Computed values

Q: What does HSE06 on r2SCAN+rVV10 geometries give for polar Pca2₁ HfO2 containing Ho on 6.25% of cation sites together with compensating O-site vacancies on 1.56% of O sites (stress-free boundary conditions, one quasirandom Hf30Ho2O63 simulation cell, whole-cell polarization switching that swaps polar and spacer layers) (remark: not checked against measurements; may be too low, as this method's own top may lie elsewhere; another path to the same state is lower)?
A: The switching barrier is 52.8 meV per formula unit.

Q: What does r2SCAN meta-GGA give for cation-codoped polar orthorhombic ZrO2 containing Zn (6.25% of cation sites) and W (6.25% of cation sites) (zero stress, single Zr28Zn2W2O64 SQS, homogeneous polarization switching via the tetragonal phase) (remark: not checked against measurements)?
A: The switching barrier is 21.3 meV per formula unit, the energy of the reversed state relative to the start, with the dopants left in place is -2.8 meV per formula unit and the spontaneous polarization (half the charge switched along c) is 49.0 μC/cm².

Task: estimate the DFT-LDA result for HfO2:Ti (Pca2₁, Ti on 12.5% of cation sites) ((111) film with εxx = εyy = -2% in the film plane, one Hf28Ti4O64 SQS supercell, all polar units switched together via the tetragonal phase) (remark: not checked against measurements; the tetragonal structure is distorted).
Answer: switching barrier 58.5 meV per formula unit, energy of the reversed state relative to the start, with the dopants left in place -2.5 meV per formula unit and spontaneous polarization (half the charge switched along c) 62.9 μC/cm²

Task: estimate the r2SCAN meta-GGA result for polar Pca2₁ ZrO2 containing Pr on 6.25% of cation sites together with compensating O-site vacancies on 1.56% of O sites (stress-free boundary conditions, one quasirandom Zr30Pr2O63 simulation cell, whole-cell polarization switching that swaps polar and spacer layers) (remark: not checked against measurements).
Answer: switching barrier 33.7 meV per formula unit, energy of the reversed state relative to the start, with the dopants left in place 22.0 meV per formula unit and spontaneous polarization (half the charge switched along c) 43.5 μC/cm²

Q: What does r2SCAN meta-GGA give for polar Pca2₁ HfO2 containing Y on 12.5% of cation sites together with compensating O-site vacancies on 3.12% of O sites ((111) film, biaxial strain ε = -2%, one Hf28Y4O62 quasirandom cell, lowest-lying unconstrained +P to −P path found, 32 f.u.) (remark: not checked against measurements)?
A: The switching barrier is 56.2 meV per formula unit.

Task: estimate the HSE06 on r2SCAN+rVV10 geometries result for GaN (wurtzite), In content 8.33% of cation sites (film orientation (0001), biaxial strain 0%, one Ga44In4N48 SQS, switching path: uniform, via layered hexagonal) (remark: not checked against measurements).
Answer: switching barrier 566.5 meV per formula unit

Q: What does r2SCAN meta-GGA give for zinc- and tin-codoped wurtzite GaN, with 12.5% and 12.5% of cation sites occupied, respectively (cell relaxed to zero stress, single Ga36Zn6Sn6N48 SQS, all units switched together via the layered hexagonal phase) (remark: not checked against measurements)?
A: The switching barrier is 405.2 meV per formula unit, the energy of the reversed state relative to the start, with the dopants left in place is -2.3 meV per formula unit and the spontaneous polarization (half the charge switched along c) is 128.7 μC/cm².

Q: What does HSE06 on r2SCAN+rVV10 geometries give for substoichiometric polar Pca2_1 ZrO2 with uncompensated oxygen vacancies occupying 3.12% of the O sublattice (Zr32O62 supercell of a (111) film at -2% biaxial strain, uniform switching path through Pbcm with oxygen crossing the cation planes) (remark: not checked against measurements)?
A: The switching barrier is 127.3 meV per formula unit.

Task: estimate the HSE06 on r2SCAN+rVV10 geometries result for wurtzite GaN with Dy on 4.17% of the cation sites (stress-free, one quasi-random Ga46Dy2N48 cell, uniform polarization reversal through the layered hexagonal structure) (remark: not checked against measurements).
Answer: switching barrier 457.8 meV per formula unit

Q: What does DFT (PBEsol) give for zinc- and hafnium-codoped wurtzite AlN, with 16.7% and 16.7% of cation sites occupied, respectively ((0001) film, biaxial strain ε = 0%, one Al32Zn8Hf8N48 quasirandom cell, lowest-lying unconstrained +P to −P path found, 48 f.u.) (remark: not checked against measurements)?
A: The switching barrier is 72.2 meV per formula unit.

Task: estimate the r2SCAN meta-GGA result for magnesium- and silicon-codoped wurtzite AlN, with 16.7% and 16.7% of cation sites occupied, respectively (film orientation (0001), biaxial strain 0%, one Al32Mg8Si8N48 SQS, switching path: uniform, via layered hexagonal) (remark: not checked against measurements).
Answer: switching barrier 438.6 meV per formula unit, energy of the reversed state relative to the start, with the dopants left in place 1.1 meV per formula unit and spontaneous polarization (half the charge switched along c) 134.2 μC/cm²

Q: What does DFT-LDA give for cation-codoped polar orthorhombic ZrO2 containing La (6.25% of cation sites) and Mo (3.12% of cation sites) (stress-free boundary conditions, one quasirandom Zr29La2MoO64 simulation cell, whole-cell polarization switching that swaps polar and spacer layers) (remark: not checked against measurements)?
A: The switching barrier is 25.7 meV per formula unit, the energy of the reversed state relative to the start, with the dopants left in place is 3.1 meV per formula unit and the spontaneous polarization (half the charge switched along c) is 54.2 μC/cm².

Task: estimate the r2SCAN+rVV10 result for polar Pca2₁ Hf0.5Zr0.5O2 containing Sr on 3.12% of cation sites together with compensating O-site vacancies on 1.56% of O sites ((001)-oriented film at -3% epitaxial strain, biaxial, one Zr16Hf15SrO63 special quasirandom structure, uniform switching in which polar layers become spacers and vice versa) (remark: not checked against measurements).
Answer: switching barrier 70.4 meV per formula unit, energy of the reversed state relative to the start, with the dopants left in place 31.5 meV per formula unit and spontaneous polarization (half the charge switched along c) 58.3 μC/cm²

Q: What does HSE06 on r2SCAN+rVV10 geometries give for cation-codoped polar orthorhombic Hf0.5Zr0.5O2 containing Ca (3.12% of cation sites) and W (3.12% of cation sites) (zero stress, single Hf15Zr15CaWO64 SQS, homogeneous polarization switching via the tetragonal phase) (remark: not checked against measurements)?
A: The switching barrier is 40.6 meV per formula unit.

Q: What does DFT (PBEsol) give for polar orthorhombic (Pca21) Hf0.5Zr0.5O2 with Sc on 9.38% of the cation sites and V on 9.38% of the cation sites (stress-free, one quasi-random Hf13Zr13Sc3V3O64 cell, lowest unconstrained path found for polarization reversal in 32 formula units) (remark: not checked against measurements)?
A: The switching barrier is 15.4 meV per formula unit.

Q: What does r2SCAN+rVV10 give for lithium- and yttrium-codoped wurtzite ZnO, with 4.17% and 4.17% of cation sites occupied, respectively (zero external stress, single Zn44Li2Y2O48 SQS cell, lowest-lying free (unconstrained) switching path found, 48-f.u. cell) (remark: not checked against measurements)?
A: The switching barrier is 55.1 meV per formula unit.

Task: estimate the DFT-LDA result for polar Pca2₁ Hf0.75Zr0.25O2 containing Sr on 3.12% of cation sites together with compensating O-site vacancies on 1.56% of O sites (zero stress, single Hf23Zr8SrO63 SQS, homogeneous polarization switching via the tetragonal phase) (remark: not checked against measurements).
Answer: switching barrier 58.2 meV per formula unit, energy of the reversed state relative to the start, with the dopants left in place 26.9 meV per formula unit and spontaneous polarization (half the charge switched along c) 51.8 μC/cm²

Q: What does DFT-LDA give for polar orthorhombic (Pca21) HfO2 with Sc on 6.25% of the cation sites and V on 6.25% of the cation sites (stress-free, one quasi-random Hf28Sc2V2O64 cell, lowest unconstrained path found for polarization reversal in 32 formula units) (remark: not checked against measurements)?
A: The switching barrier is 35.4 meV per formula unit.

Task: estimate the DFT-LDA result for polar orthorhombic (Pca21) ZrO2 with La on 3.12% of the cation sites and Cl on 1.56% of the anion sites (stress-free, one quasi-random Zr31LaO63Cl cell, lowest unconstrained path found for polarization reversal in 32 formula units) (remark: not checked against measurements; the saddle is unconfirmed).
Answer: switching barrier 47.9 meV per formula unit

Task: estimate the r2SCAN+rVV10 result for cation-codoped polar orthorhombic HfO2 containing Sc (9.38% of cation sites) and P (9.38% of cation sites) (0 GPa, one Hf26Sc3P3O64 quasirandom supercell, spatially uniform +P to −P switching, cross-plane oxygen motion through Pbcm) (remark: not checked against measurements).
Answer: switching barrier 152.8 meV per formula unit, energy of the reversed state relative to the start, with the dopants left in place 7.4 meV per formula unit and spontaneous polarization (half the charge switched along c) 75.7 μC/cm²

Q: What does r2SCAN meta-GGA give for lithium- and silicon-codoped wurtzite GaN, with 2.08% and 4.17% of cation sites occupied, respectively (cell relaxed to zero stress, single Ga45Si2LiN48 SQS, all units switched together via the layered hexagonal phase) (remark: not checked against measurements)?
A: The switching barrier is 477.1 meV per formula unit, the energy of the reversed state relative to the start, with the dopants left in place is -0.2 meV per formula unit and the spontaneous polarization (half the charge switched along c) is 134.2 μC/cm².

Q: What does HSE06 on r2SCAN+rVV10 geometries give for orthorhombic Pca2_1 Hf0.5Zr0.5O2:La (6.25% of cation sites) with compensating vacancies on 1.56% and additional uncompensated vacancies on 1.56% of the O sites (stress-free boundary conditions, one quasirandom Hf15Zr15La2O62 simulation cell, whole-cell polarization switching that swaps polar and spacer layers) (remark: not checked against measurements)?
A: The switching barrier is 54.2 meV per formula unit.

Task: estimate the DFT (PBEsol) result for wurtzite AlN with Mg on 18.8% of the cation sites and compensating vacancies on 6.25% of the N sites (stress-free, one quasi-random Al39Mg9N45 cell, uniform polarization reversal through the layered hexagonal structure) (remark: not checked against measurements).
Answer: switching barrier 81.9 meV per formula unit and energy of the reversed state relative to the start, with the dopants left in place 10.4 meV per formula unit

Q: What does r2SCAN+rVV10 give for polar orthorhombic (Pca21) ZrO2 with V on 3.12% of the cation sites and N on 1.56% of the anion sites (stress-free, one quasi-random Zr31VO63N cell, lowest unconstrained path found for polarization reversal in 32 formula units) (remark: not checked against measurements)?
A: The switching barrier is 29.6 meV per formula unit.

Q: What does DFT-LDA give for Hf0.5Zr0.5O2:Ti (Pca2₁, Ti on 12.5% of cation sites) ((111) film, +2% biaxial strain, Hf14Zr14Ti4O64 SQS cell, homogeneous polarization switching via Pbcm with O crossing the cation planes) (remark: not checked against measurements)?
A: The switching barrier is 136.8 meV per formula unit, the energy of the reversed state relative to the start, with the dopants left in place is 3.2 meV per formula unit and the spontaneous polarization (half the charge switched along c) is 73.5 μC/cm².

Q: What does DFT (PBEsol) give for polar Pca2₁ HfO2 containing Mg on 6.25% of cation sites together with compensating O-site vacancies on 3.12% of O sites ((111) film, +2% biaxial strain, Hf30Mg2O62 SQS cell, homogeneous polarization switching via Pbcm with O crossing the cation planes) (remark: not checked against measurements)?
A: The switching barrier is 178.4 meV per formula unit, the energy of the reversed state relative to the start, with the dopants left in place is 22.7 meV per formula unit and the spontaneous polarization (half the charge switched along c) is 71.6 μC/cm².

Q: What does HSE06 on r2SCAN+rVV10 geometries give for polar Pca2₁ HfO2 containing Nd on 6.25% of cation sites together with compensating O-site vacancies on 1.56% of O sites ((111) film with εxx = εyy = 0% in the film plane, one Hf30Nd2O63 SQS supercell, all polar units switched together via the tetragonal phase) (remark: not checked against measurements; the tetragonal structure is distorted)?
A: The switching barrier is 61.1 meV per formula unit.

Task: estimate the r2SCAN meta-GGA result for cation-codoped polar orthorhombic ZrO2 containing Ge (6.25% of cation sites) and Ti (6.25% of cation sites) (zero external stress, single Zr28Ge2Ti2O64 SQS cell, lowest-lying free (unconstrained) switching path found, 32-f.u. cell) (remark: not checked against measurements; the polar phase is strongly distorted; the path passes a structure below both polar states).
Answer: switching barrier 0.4 meV per formula unit

Task: estimate the DFT-LDA result for polar Pca2₁ HfO2 containing Ca on 6.25% of cation sites together with compensating O-site vacancies on 3.12% of O sites ((001) film, biaxial strain ε = +2%, one Hf30Ca2O62 quasirandom cell, lowest-lying unconstrained +P to −P path found, 32 f.u.) (remark: not checked against measurements; the path passes a structure below both polar states; its saddle is one of uniform reversal).
Answer: switching barrier 38.4 meV per formula unit

Task: estimate the HSE06 on r2SCAN+rVV10 geometries result for lithium- and indium-codoped wurtzite ZnO, with 16.7% and 16.7% of cation sites occupied, respectively (zero external stress, single Zn32Li8In8O48 SQS cell, lowest-lying free (unconstrained) switching path found, 48-f.u. cell) (remark: not checked against measurements).
Answer: switching barrier 32.5 meV per formula unit

Task: estimate the r2SCAN meta-GGA result for polar Pca2₁ HfO2 containing Y on 6.25% of cation sites together with compensating O-site vacancies on 1.56% of O sites ((001)-oriented film at -1% epitaxial strain, biaxial, one Hf30Y2O63 special quasirandom structure, uniform switching in which polar layers become spacers and vice versa) (remark: not checked against measurements).
Answer: switching barrier 68.5 meV per formula unit, energy of the reversed state relative to the start, with the dopants left in place 19.8 meV per formula unit and spontaneous polarization (half the charge switched along c) 50.4 μC/cm²

Q: What does HSE06 on r2SCAN+rVV10 geometries give for wurtzite-structure AlN with 6.25% cation-site occupancy by hafnium and 2.08% charge-compensating metal-site vacancies ((0001) film, biaxial strain ε = -1%, one Al44Hf3N48 quasirandom cell, lowest-lying unconstrained +P to −P path found, 48 f.u.) (remark: not checked against measurements)?
A: The switching barrier is 80.6 meV per formula unit.